With r2SCAN meta-GGA, we obtain for B1-MoN in Fm-3m (no spin) a calculated band gap of 0.0 eV. In experiments on MoN (B1, Fm-3m), the band gap is 0 eV (a metal, no gap).

With r2SCAN meta-GGA, we obtain for BaMg3Ga in P2_1/m a calculated band gap of 0.0 eV.

Calculations on Ag3InI6 in P2_1 with HSE06 hybrid DFT yield a calculated band gap of 2.4 eV.

With HSE06+D3, we obtain for CuInSnS3 in Cmc2_1 a calculated band gap of 1.4 eV.

With HSE06 hybrid DFT, we obtain for SnSiS4 in I-4 a calculated band gap of 3.4 eV.

With HSE06 hybrid DFT, we obtain for HfOS in P213 a calculated band gap of 4.0 eV.

With HSE06 hybrid DFT, we obtain for Ca2InCl5 in P2_1/c a calculated band gap of 4.0 eV.

Calculations on Sc4C3 in I-43d with evGW0 yield a calculated band gap of 1.0 eV.

With HSE06 hybrid DFT, we obtain for HgSnS in P21/m a calculated band gap of 0.0 eV.

Calculations on ZrSi26C27 in F-43m with an optimally tuned hybrid with spin-orbit coupling yield a calculated band gap of 2.4 eV.

With DD-r2SCANH with spin-orbit coupling, we obtain for SiAs4Se8 in F-43m a calculated band gap of 1.0 eV.

Calculations on CuHg2AlSe4 in I-4 with HSE06 hybrid DFT yield a calculated band gap of 0.9 eV.

Calculations on OsBe4Cd3Sn8P16 in I-4 with HSE06 hybrid DFT yield a calculated band gap of 0.0 eV.

Calculations on ZnPSeS2 in C2/m with G0W0 with spin-orbit coupling yield a calculated band gap of 3.1 eV.

With HSE06 hybrid DFT, we obtain for lithium zinc germanate in Pc a calculated band gap of 5.1 eV.

Calculations on LaMo2SbO9 in C2/c with HSE06 hybrid DFT yield a calculated band gap of 4.5 eV.

Calculations on Hf2ZrN4 in C2/m with DD-r2SCANH with spin-orbit coupling yield a calculated band gap of 1.9 eV.

With HSE06 hybrid DFT, we obtain for Al6C3N2 in R-3m a calculated band gap of 0.4 eV.

Calculations on thortveitite-type magnesium pyroarsenate with an optimally tuned hybrid with spin-orbit coupling yield a calculated band gap of 7.1 eV.

Calculations on Ta2Nb3O12 in Pbcn with r2SCAN meta-GGA yield a calculated band gap of 0.0 eV.

Calculations on RbKCO3 in C2/c with QSGW yield a calculated band gap of 9.0 eV.

With r2SCAN meta-GGA, we obtain for FeGaGe in I4mm a calculated band gap of 0.0 eV.

Calculations on Rb2CuTaS4 in Fddd with QSGW yield a calculated band gap of 4.5 eV.

Calculations on double perovskite Cs2NaInF6 with r2SCAN0 yield a calculated band gap of 9.3 eV.